Computed values

compound  symmetry  system  method  result
IrAl3  P63/mmc  (20-21) surface  r²SCAN  E_surf 1.42 J/m^2
InBa3  Pnma  -  r²SCAN  current spin polarization P (majority minus minority) -97 %; ω_p,min over all directions 0.56 eV; highest Drude plasma frequency along any direction 0.71 eV; ρλ product 213.2 10⁻¹⁶ Ω m²; best-axis resistivity scaling figure of merit ρ_0 × λ 169.8 10⁻¹⁶ Ω m²; ρ × λ (worst-case axis) 251.4 10⁻¹⁶ Ω m²
chalcopyrite SnMgAs2  -  -  DD-RSH-CAM with spin-orbit coupling  theoretical band-gap energy 1.38 eV
As4Se5  P21  -  HSE  theoretical smallest direct gap 1.98 eV
Pt3La2Si  Pmm2  -  Eliashberg theory (on r²SCAN's linear response, with PBEsol's spin-orbit correction)  linear specific heat coefficient γ_el (r2SCAN, incl. any SOC correction) 12.40 mJ/(mol K²); anisotropic Eliashberg T_c (r2SCAN, with any spin-orbit correction) 2.3 K; electron-phonon coupling strength from r²SCAN with any correction for spin-orbit interaction 0.61; superconducting critical temperature T_c (isotropic Migdal–Eliashberg, r2SCAN, with any spin–orbit coupling correction) 1.8 K; relative width of the superconducting gap distribution on the Fermi surface in r2SCAN, with any spin-orbit coupling correction 72 %; London magnetic penetration depth of the defect-free crystal (r2SCAN plus any SOC correction) 76 nm
V2ScO6  Cm  -  r²SCAN+U  modulus of rigidity (G) 72 GPa; Young modulus 184 GPa
HfSrSb2  R-3m  (10-14) surface plane  r²SCAN+rVV10  E_surf 0.63 J/m^2
Sc4Se3S2  C2/m  -  GGA-PBEsol  modulus of rigidity (G) 44 GPa; Young modulus 109 GPa
Ga2Ag2SeS3  C2  temperature: 300, mass of: Se, mass: 32.1  Boltzmann equation in r²SCAN+rVV10, with Se's mass set to 32.1  relative coherence contribution to the lattice thermal conductivity at 300 K (BTE, r2SCAN, one element's mass changed) 17.96 %; r2SCAN BTE 4ph share of heat-carrying phonon scattering at T = 300 K with mass substitution on one element 27.7 %; mean free path Λ_50 at which the normalized cumulative κ_lat reaches 0.5 (r²SCAN BTE, one element's mass modified, T = 300 K) 3.9 nm; r2SCAN phonon thermal conductivity in the a direction at 300 K from Boltzmann transport theory with one element's mass artificially altered 0.71 W m-1 K-1; κ_L along b at 300 K (r2SCAN, phonon BTE, modified mass for one element) 0.68 W m-1 K-1; lattice thermal conductivity along the c axis at 300 K (BTE, r2SCAN, one element's mass modified) 0.75 W m-1 K-1
BaGeTeO6  P312  -  HSE  theoretical smallest direct gap 5.28 eV
CuGa2AsTe2  I-4m2  -  r²SCAN+rVV10  compression modulus 63 GPa
Pb5Ti5O14  P1  -  r²SCAN+U  four-phonon contribution to the total scattering rate of heat-carrying phonons at 300 K (BTE, r2SCAN+U) 13.5 %
ordered ZrSn0.25Si0.75  P21/m  -  r²SCAN, quasi-harmonic to first order  r²SCAN orientation-averaged coefficient of linear thermal expansion at 300 K 8.2 ppm/°C; average linear thermal expansion coefficient from 300 to 1000 K calculated with r2SCAN 8.92 ppm/°C; average Grüneisen parameter at 300 K (r2SCAN) 1.63; α_V B_T (300 K, r²SCAN) 3.22 MPa/K
Hg2ZnS3  Cc  wavelength: 355, thickness: 2000, diameter: 50, bias: 3, gap: HSE06, bands: semilocal  a photodiode's simulation (drift-diffusion, with HSE06's gap and AMSET on r²SCAN's bands)  photodetector bandwidth 11.43 GHz; QE at 355 nm 100 %; bandwidth × quantum efficiency 11.43 GHz; photocurrent density at saturation 662.0 A/cm²
HgP  R-3m  -  r²SCANh  E_form 0.02 eV per atom
Sc4SiS2  C2/m  -  r²SCAN  theoretical band-gap energy 0.00 eV